{"compound": "RuF5 adsorbed on Ru(0001) with a precoverage of 4.9 C2H5 nm⁻²", "system": "1.02 nm² cell", "method": "rev-vdW-DF2", "remark": "the layer rearranges into a higher form than its reference, and a lower one may exist; the layer has a lower arrangement that the search missed; the search may have missed a lower arrangement of the layer", "shortest Ru-Ru bond length at the adsorbate/surface interface [angstrom]": 2.54, "shortest F-Ru distance (adsorbate F, surface Ru) [angstrom]": 2.11, "maximum Ru–F bond distance in the adsorbate [angstrom]": 2.08}